crystal	space group	case	theory	result
BiCuSCl2	Cmcm	gap: HSE06, wavelength: 1550, thickness: 500	an independent-particle absorption spectrum with spin-orbit coupling (PBE, with HSE06's shift)	theoretical energy of the absorption threshold above the fundamental gap, including spin–orbit interaction 0.12 eV; polarization-dependent absorption edge shift including spin-orbit effects 0.11 eV; linear absorption coefficient at a wavelength of 1550 nm including spin-orbit effects 0.00 per μm; upper limit of solar power conversion efficiency (PCE) for a 500 nm film with SOC included 29.0 %; real part of the complex refractive index at 1550 nm including spin-orbit effects 3.07; Δn (1550 nm, with SOC) 0.336
ZnTe (zinc telluride)	-	gap: HSE06, wavelength: 589, thickness: 500	an independent-particle absorption spectrum with spin-orbit coupling (PBE, with HSE06's shift)	theoretical energy of the absorption threshold above the fundamental gap, including spin–orbit interaction 0.03 eV; polarization-dependent absorption edge shift including spin-orbit effects 0.00 eV; linear absorption coefficient at a wavelength of 589 nm including spin-orbit effects 1.49 per μm; upper limit of solar power conversion efficiency (PCE) for a 500 nm film with SOC included 20.1 %; real part of the complex refractive index at 589 nm including spin-orbit effects 3.15; Δn (589 nm, with SOC) 0.000